* SrAg2Al3 [P6/mmm, no. 191]: WC density of states within about 0.4 eV of the Fermi level 0.298 states/eV per atom
* TaVCu6Zn4 [I4/mmm, no. 139], at 10 gigapascals: r2SCAN+SOC density of states within about 0.4 eV of the Fermi level 0.450 states/eV per atom